Calculated properties

Within PBEsol, a scandium-on-calcium substitution in Sr2CaAu2 (P4/mbm) (sublattice concentration 1/6) is found to have a near-Fermi-level density of states (DOS, window half-width ≈ 0.4 eV) of 0.635 states/eV per atom.
Within rVV10, an aluminum-on-titanium substitution (site 1 of 2) in HfTi4Se8Te2 (P-3m1) (sublattice concentration 1/12) is found to have a near-Fermi-level density of states (DOS, window half-width ≈ 0.4 eV) of 0.422 states/eV per atom.
Within PBEsol, La4AlInO (I4mm) is found to have a near-Fermi-level density of states (DOS, window half-width ≈ 0.4 eV) of 0.972 states/eV per atom, an arithmetic mean of the Voigt and Reuss shear moduli of 15.71 GPa, a Young's modulus E in the Hill approximation of 43.09 GPa, an ω_max(Γ) of the simulation cell of 352.6 cm⁻¹, an energy of mixing ΔE_mix (reference states: La4Al2O and La4In2O, both in space group I4/mmm) of 0.950 meV atom⁻¹ and a Hill-averaged Poisson ratio of 0.372.
A neutral Zn-on-Ti antisite (site 1 of 4) in Ti8ZnSb2 (P-1) (33-atom cell) was studied in PBEsol (remark: doubtful: it relaxed to a cell whose proportions differ from the given one's by over 8%), where its near-Fermi-level density of states (DOS, window half-width ≈ 0.4 eV) equals 1.101 states/eV per atom.
Within r2SCAN, a zirconium-on-calcium substitution in BaCaMg (C2/m) (sublattice concentration 1/12) is found to have a near-Fermi-level density of states (DOS, window half-width ≈ 0.4 eV) of 1.220 states/eV per atom.
Within r2SCAN+SOC, the neutral hydrogen interstitial in SrZn3Ga9 (P-1) (26-atom supercell) is found to have a near-Fermi-level density of states (DOS, window half-width ≈ 0.4 eV) of 0.303 states/eV per atom.
Within r2SCAN, a neutral platinum-on-tin antisite in Pt4Sn (C2/c) (30-atom supercell) is found to have a near-Fermi-level density of states (DOS, window half-width ≈ 0.4 eV) of 0.690 states/eV per atom.
A neutral Y-on-Pt antisite (5-fold site) in Y2TiPt3Al4 (P-4m2) (30-atom cell) was studied in r2SCAN, where its near-Fermi-level density of states (DOS, window half-width ≈ 0.4 eV) equals 0.567 states/eV per atom.